Calculated properties

Calculations on Cu replacing Zn in ZnSiN₂ (R3m, #160) (biaxially strained by -1% in the ordered crystal's own (0001) plane, 1 out of 7) with PBE yield a calculated HOMO-LUMO energy gap ΔEHL of 0.000 eV.

With PBEsol, we obtain for Cd₂Zn₃Se₂Te₃ (R3m, #160) a calculated HOMO-LUMO energy gap ΔEHL of 0.076 eV.

With PBE, we obtain for Cl replacing Se in BiCuSeO (P4/nmm, #129) (1 out of 8) a calculated HOMO-LUMO energy gap ΔEHL of 0.000 eV.

Calculations on Si replacing N (site 1 of 6) in In₅AlN₆ (P3m1, #156) (1 out of 18) with r2SCAN (remark: doubtful: the moment doesn't fit the electron count, so bands are partly filled on this k-mesh) yield a calculated HOMO-LUMO energy gap ΔEHL of 0.000 eV.

With GFN1-xTB (tight binding), we obtain for As substituting for Si in Si (Ia-3) (3.12% As) a calculated HOMO-LUMO energy gap ΔEHL of 0.000 eV.

Calculations on As substituting for Sb (site 1 of 3) in SbTe (P-3m1) (16.7% As) with LDA yield a calculated HOMO-LUMO energy gap ΔEHL of 0.000 eV.

Calculations on ordered Sn₀.₁₂₅Si₀.₈₇₅ (Pm, #6) (biaxially strained by -1% in the (001) plane ({10-10} in parent hexagonal indices)) with LDA yield a calculated HOMO-LUMO energy gap ΔEHL of 0.000 eV.

Calculations on Si replacing Ga in InGa₂As₂Sb (Imm2, #44) (-1% biaxial strain in the (001) plane (indexed on the ordered cell), 10% Si doping) with PBE+D3 yield a calculated HOMO-LUMO energy gap ΔEHL of 0.000 eV.

With GFN1-xTB (tight binding), we obtain for B replacing Si (next to 4 Si) in ordered Si₀.₅Ge₀.₅ (P-6m2, #187) (1 out of 16) a calculated HOMO-LUMO energy gap ΔEHL of 0.000 eV.

With SCAN, we obtain for a neutral As-on-Ru antisite defect in RuAsP (Pmn2₁, #31) (24 atoms per supercell) a calculated HOMO-LUMO energy gap ΔEHL of 0.000 eV.

With PBE+D3(BJ), we obtain for a neutral Sb interstitial in ordered Sb₂S₀.₅Te₂.₅ (P1, #1) (30 atoms per supercell) a calculated HOMO-LUMO energy gap ΔEHL of 0.000 eV.

With PBE, we obtain for Ca₆SnGeO₂ (Fm-3m, #225) a calculated HOMO-LUMO energy gap ΔEHL of 0.000 eV.